We ran MACE-MPA-0 (machine-learned potential) on PdNi7Si8 (space group Cm, no. 8) and found that its ΔE_f is -0.50 eV per atom. When Ni2AuCuSn4 (space group P2/m, no. 10) is calculated with SevenNet-l3i5 (machine-learned potential), the ΔE_f is -0.19 eV per atom. We ran MACE-MPA-0 (machine-learned potential) on titanium(IV) oxide (space group P4_2/nmc, no. 137) and found that its ΔE_f is -3.06 eV per atom. As measured, TiO2 (phase not stated) has a formation enthalpy of -944.7 kJ/mol (298 K). We ran PET-OMat-S (machine-learned potential) on Al2CTe (space group R3m) and found that its ΔE_f is 0.03 eV per atom. When Pb2CdBr6 (space group P3m1, no. 156) is calculated with rev-vdW-DF2, the ΔE_f is -1.11 eV per atom. We ran r2SCAN meta-GGA on ordered GaP0.75As0.25 (space group Pm, no. 6) and found that its ΔE_f is -0.49 eV per atom. When ordered LiTa0.5Nb0.5O3 (space group R3, no. 146) is calculated with MACE-MPA-0 (machine-learned potential), the ΔE_f is -2.73 eV per atom. When Fe6Co (space group C2/m) is calculated with PET-OMat-S (machine-learned potential), the ΔE_f is -0.01 eV per atom. When La2Mn2In (space group P4/mbm, no. 127) is calculated with DFT (PBE), the ΔE_f is 0.01 eV per atom. When Ga4Al2N3Sb3 (space group Cm, no. 8) is calculated with r2SCAN meta-GGA, the ΔE_f is -0.22 eV per atom. We ran DFT (PBE) on Hf3Ru2N5 (space group Immm) and found that its ΔE_f is -0.90 eV per atom. We ran DFT (PBE) on Pb3Cd3STe5 (space group Pmmm) and found that its ΔE_f is -0.30 eV per atom. We ran DFT (PBE) on ordered Zr0.5Ti0.5Si (space group P2/m, no. 10) and found that its ΔE_f is -0.54 eV per atom. We ran DFT-LDA on ordered Cd0.25Zn0.75O (space group Cm, no. 8) (remark: doubtful: it includes the strain energy of another functional's geometry) and found that its ΔE_f is -1.47 eV per atom. When HfSnP2I2 (space group Pm, no. 6) is calculated with DFT (PBEsol) (remark: doubtful: it includes the strain energy of another functional's geometry), the ΔE_f is -0.50 eV per atom. We ran LAK on InAg3O2 (space group Pmma, no. 51) (remark: doubtful: it includes the strain energy of another functional's geometry) and found that its ΔE_f is -0.40 eV per atom. We ran rVV10 on InGaNSb (space group Cm, no. 8) and found that its ΔE_f is 0.06 eV per atom. When AgInMn2O6 (space group C2/c, no. 15) is calculated with PBE+U, the ΔE_f is -1.56 eV per atom. We ran DFT (PBE) on Cr6RuPdN2 (space group P4/mmm, no. 123) and found that its ΔE_f is -0.20 eV per atom. We ran SevenNet-l3i5 (machine-learned potential) on ordered In0.5Ga0.5As0.5P0.5 (space group I2_12_12_1, no. 24) and found that its ΔE_f is -0.31 eV per atom. We ran DFT (PBEsol) on marcasite-type ruthenium ditelluride (space group Pnnm, no. 58) and found that its ΔE_f is -0.35 eV per atom. Experiment gives RuTe2 (pyrite type, Pa-3) a formation enthalpy of -179 kJ/mol (298 K). When AuIn2 (space group Fm-3m, no. 225) is calculated with PBE+D3(BJ), the ΔE_f is -0.20 eV per atom. In the lab, AuIn2 (Fm-3m) shows a formation enthalpy of -18 kcal/mol (298.15 K). We ran DFT (PBE) on ordered Hg0.25Zn0.75S (space group Cm, no. 8) and found that its ΔE_f is -0.60 eV per atom. We ran DFT (PBEsol) on La6ZnInC2 (space group P4/mmm, no. 123) and found that its ΔE_f is -0.18 eV per atom.